DFT results

[r2SCAN] orthorhombic RuHfSi(100) slab (space group Pnma, orthorhombic), film thickness 9.5 Å: near-Fermi-level density of states (DOS, window half-width ≈ 0.2 eV) = 0.655 states/eV per atom
[HSE06] Ba2MgSn6 (space group P-3m1) (remark: doubtful): near-Fermi-level density of states (DOS, window half-width ≈ 0.2 eV) = 0.389 states/eV per atom
[SG4] CaLa2ZrO6 (space group P21/c), (010) surface, 6.0 Å film: calculated lowest direct band-gap energy E_dir = 3.414 eV
[PET-OMat-S (machine-learned potential)] tetragonal CdPb2SSe2 (space group I4mm, tetragonal), S_Cd^×, supercell size: 30 atoms, reference: pure elements: defect formation energy = 2.1 eV
[HSE06] Mn5Si3 (space group P63/mcm), Cu substituting for Mn (15-fold site), 1 in 20 (remark: doubtful: the cells may be in different spin or electronic states, so their differences needn't come from the stated change): total spin moment ms of the cell = 62.49 μB
[AM05] monoclinic Pt3Rh8 (space group C2/m, monoclinic), Au_Rh (site 1 of 4), substituted fraction x = 1/24 (remark: doubtful: it includes the strain energy of another functional's geometry): substitution energy = 0.6 eV
[HISS] potassium ferrite (space group I4̄2d), Rb atom occupying a K lattice site, 1 in 8: calculated largest Eg near the Fermi energy = 5.569 eV, calculated ε(lowest unoccupied) − ε(highest occupied) = 5.569 eV, total spin moment ms of the cell = 0.000 μB, largest local magnetic moment (spin contribution) = 3.956 μB
[HSE06] tetragonal Pd5YCaSi2 (space group P4/mmm, tetragonal), Va_Pd^× (12-fold site), supercell size: 36 atoms, reference: pure elements (remark: doubtful: it includes the strain energy of another functional's geometry): defect formation energy = 2.0 eV
[MS0] ilmenite-type LiNbO3 (space group R-3), Ge substituting for Li, 1 in 8: calculated largest Eg near the Fermi energy = 2.186 eV, calculated ε(lowest unoccupied) − ε(highest occupied) = 0.000 eV; vs experimental value: undoped LiNbO3 (phase not stated): band gap = 4.19 eV (6 K, indirect, optical absorption)
[TASK] tetragonal VLiN2 (space group I-42d, tetragonal), Sn_V, substituted fraction x = 1/10: total spin moment ms of the cell = 1 μB, largest local magnetic moment (spin contribution) = 0.076 μB
[LDA] rhombohedral IrSc6O12 (space group R-3, rhombohedral): largest local magnetic moment (spin contribution) = 1.099 μB
[PBEsol] rhombohedral Ni4CaO8 (space group R-3m, rhombohedral), Si_Ni (site 2 of 2), substituted fraction x = 1/8: a = 5.617 Å, cell length c = 16.60 Å, ⟨dNN⟩ (dopant site, 6-fold coordination) = 1.799 Å, relative change in volume per atom = -0.677 %
[r2SCAN+SOC] CsKC2 (space group Pnma), (010) surface, 5.9 Å film (remark: doubtful: it includes the strain energy of another functional's geometry): γ_surf = 0.3 J m-2
[r2SCAN] YScTa2O8 (space group C2): a = 6.876 Å, b lattice parameter = 10.78 Å, cell length c = 5.006 Å, ρ_calc = 7.389 g/cm3, mean distance to the closest neighbouring atom = 1.956 Å, avg. distance from Y to its 8 NNs = 2.338 Å
[PBEsol] Au3Al3Se5S (space group Cm): polycrystalline transverse sound velocity = 1.770 km s⁻¹, elastic-constant Debye temperature TD = 211.9 K
[HSE06] Bi2SbGaTe6, As_Te (site 5 of 6) in a sheet, substituted fraction x = 1/12: work function = 5.4 eV
[SevenNet-0 (machine-learned potential)] tetragonal ordered Hf0.6Zr0.4C(110) slab (space group I4/mmm, tetragonal), film thickness 9.3 Å: γ_surf = 1.7 J m-2
[r2SCAN+D3(BJ)] HfAg2Cl6, Va_Cl^× in a sheet, 36 atoms per supercell: total spin moment ms of the cell = 1 μB, largest local magnetic moment (spin contribution) = 0.147 μB
[HSE06] monoclinic ordered GaP0.75As0.25 (space group Cc, monoclinic), Ga_P^× (site 1 of 3), supercell size: 32 atoms, reference: pure elements (remark: doubtful: it includes the strain energy of another functional's geometry): defect formation energy = 2.7 eV
[MACE-MPA-0 (machine-learned potential)] rhombohedral Zn4HgSe2Te3(11-20) slab (space group R3m, rhombohedral), film thickness 6.3 Å: γ_surf = 0.2 J m-2
[HSE06] HfGeO4 (space group P4/nbm), Sc substituting for Hf, 1 in 8: calculated largest Eg near the Fermi energy = 5.546 eV, calculated ε(lowest unoccupied) − ε(highest occupied) = 0.000 eV, total spin moment ms of the cell = 1 μB, largest local magnetic moment (spin contribution) = 0.054 μB
[HSE06] NiSr2O3Cl, (100) slab, thickness ≈ 8 Å, Mn substituted for the outermost Ni: electron affinity (EA) = 4.2 eV
[HSE06] triclinic AlGa3AsSb3 (space group P1, triclinic), Va_Ga^× (site 1 of 3), supercell size: 32 atoms, reference: pure elements (remark: doubtful: it includes the strain energy of another functional's geometry): defect formation energy = 3.3 eV
[SCAN] monoclinic NbTaLa2O8 (space group C2, monoclinic), N_O (site 1 of 4), substituted fraction x = 1/16: total spin moment ms of the cell = 1 μB, largest local magnetic moment (spin contribution) = 0.534 μB